First-principles data

[r2SCAN] amorphous In-Ga-Zn oxide (In:Ga:Zn = 3:1:1), O atom (bonded to 2 In and 1 Zn; 2.76 Å from the defect) at an O vacancy (charge 0; the missing O was bonded to 2 In and 2 Zn; nearest metals In at 1.8 Å, Zn at 2.0 Å, Zn at 2.1 Å, In at 2.4 Å and Zn at 3.2 Å) (remark: such values missed their lab check; a learned potential made the glass): ¹⁷O quadrupolar coupling constant C_Q = -3.19 MHz, asymmetry parameter of the nuclear quadrupole interaction = 0.51
[LAK on r2SCAN geometries] InGaZnO4 quenched into the amorphous state at 3 K ps⁻¹, O atom (bonded to 2 Ga and 1 Zn; 3.87 Å from the defect) at interstitial H (charge +1; as a hydroxyl; nearest metals Zn at 2.4 Å, Zn at 2.5 Å, In at 2.7 Å, Ga at 2.7 Å and Zn at 2.8 Å) (remark: such values missed their lab check; a learned potential made the glass; includes a lasting rearrangement of the glass): ¹⁷O quadrupolar coupling constant C_Q = 3.58 MHz
[HSE06 on r2SCAN geometries] amorphous In-Ga-Zn oxide (In:Ga:Zn = 1:4:1), O atom (bonded to 3 Ga; 3.63 Å from the defect) at interstitial H (charge -1; as H on metal; nearest metals Ga at 1.6 Å, Ga at 1.7 Å, Ga at 2.9 Å, Ga at 3.1 Å and Ga at 3.2 Å) (remark: such values missed their lab check; a learned potential made the glass; usually not the lowest form at this charge): ¹⁷O quadrupolar coupling constant C_Q = 5.36 MHz
[r2SCAN] amorphous 1:3:2 indium-gallium-zinc oxide, O atom (bonded to 2 In and 1 Ga; 3.17 Å from the defect) at interstitial H (charge -1; as a hydroxyl; nearest metals Zn at 2.4 Å, Zn at 2.5 Å, Zn at 2.8 Å, In at 2.9 Å and Ga at 2.9 Å) (remark: such values missed their lab check; a learned potential made the glass; metals trap two of the electrons, and in HSE06 such forms are almost never as stable as charge +1): ¹⁷O quadrupolar coupling constant C_Q = 4.24 MHz, asymmetry parameter of the nuclear quadrupole interaction = 0.54
[r2SCAN] amorphous 4:1:1 indium-gallium-zinc oxide, O atom (bonded to 2 In and 1 Ga; 3.63 Å from the defect) at interstitial H (charge -1; as a hydroxyl; nearest metals In at 2.4 Å, In at 2.5 Å, In at 2.8 Å, In at 2.9 Å and In at 2.9 Å) (remark: such values missed their lab check; a learned potential made the glass; it may ionize in a larger cell; metals trap two of the electrons, and in HSE06 such forms are almost never as stable as charge +1; includes a lasting rearrangement of the glass): ¹⁷O quadrupolar coupling constant C_Q = 4.07 MHz, asymmetry parameter of the nuclear quadrupole interaction = 0.38
[HSE06 on r2SCAN geometries] amorphous indium-zinc oxide (5:1 In:Zn), O atom (bonded to 3 In and 1 Zn; 2.52 Å from the defect) at an O vacancy (charge 0; the missing O was bonded to 4 In; nearest metals In at 2.0 Å, In at 2.1 Å, In at 2.3 Å, In at 2.4 Å and In at 3.5 Å) (remark: such values missed their lab check; a learned potential made the glass; it may ionize in a larger cell): ¹⁷O quadrupolar coupling constant C_Q = 2.11 MHz
[r2SCAN] amorphous gallium-zinc oxide (1:1 Ga:Zn), O atom (bonded to 3 Ga; 3.05 Å from the defect) at an O vacancy holding one H (charge -1; as H on metal; the missing O was bonded to 2 Ga and 1 Zn; nearest metals Ga at 1.9 Å, Zn at 1.9 Å, Ga at 2.4 Å, Zn at 3.2 Å and Ga at 3.3 Å) (remark: such values missed their lab check; a learned potential made the glass; metals trap two of the electrons, and in HSE06 such forms are almost never as stable as charge +1): ¹⁷O quadrupolar coupling constant C_Q = 6.18 MHz, asymmetry parameter of the nuclear quadrupole interaction = 0.30
[HSE06 on r2SCAN geometries] amorphous 3:2:1 indium-gallium-zinc oxide, O atom (bonded to 3 In and 1 Zn; 3.70 Å from the defect) at interstitial H (charge -1; as H on metal; nearest metals Ga at 1.6 Å, In at 2.5 Å, In at 2.7 Å, Ga at 3.2 Å and Ga at 3.3 Å) (remark: such values missed their lab check; a learned potential made the glass; usually not the lowest form at this charge; includes a lasting rearrangement of the glass): ¹⁷O quadrupolar coupling constant C_Q = 1.89 MHz
[LAK on r2SCAN geometries] amorphous In-Ga-Zn oxide (In:Ga:Zn = 3:1:2), O atom (bonded to 2 Ga and 1 Zn; 2.89 Å from the defect) at interstitial H (charge +1; as a hydroxyl; nearest metals Zn at 2.2 Å, Ga at 2.5 Å, Ga at 2.8 Å, Zn at 2.8 Å and In at 3.0 Å) (remark: such values missed their lab check; a learned potential made the glass): ¹⁷O quadrupolar coupling constant C_Q = 5.31 MHz
[LAK on r2SCAN geometries] amorphous In-Ga-Zn oxide (In:Ga:Zn = 2:1:1), O atom (bonded to 3 In and 1 Zn; to 4 In without the defect; 3.85 Å from the defect) at interstitial H (charge +1; as a hydroxyl; nearest metals Ga at 2.4 Å, In at 2.5 Å, Zn at 2.6 Å, In at 2.6 Å and Zn at 3.0 Å) (remark: such values missed their lab check; a learned potential made the glass): ¹⁷O quadrupolar coupling constant C_Q = -3.57 MHz
[LAK on r2SCAN geometries] amorphous In-Ga-Zn oxide (In:Ga:Zn = 5:1:6), O atom (bonded to 2 In and 2 Zn; 3.01 Å from the defect) at an O vacancy holding two H (charge 0; as two H on metals; the missing O was bonded to 1 In, 1 Ga and 1 Zn; nearest metals Zn at 1.9 Å, Ga at 1.9 Å, In at 2.3 Å, Zn at 3.4 Å and Zn at 3.5 Å) (remark: such values missed their lab check; a learned potential made the glass): ¹⁷O quadrupolar coupling constant C_Q = 2.86 MHz
[r2SCAN with semicore states] amorphous In-Ga-Zn oxide (In:Ga:Zn = 4:2:3), O atom (bonded to 3 In and 1 Ga at 1.86 to 2.28 Å), defect-free, quenched sample 4 (remark: such values missed their lab check; a learned potential made the glass): ¹⁷O quadrupolar coupling constant C_Q = 2.64 MHz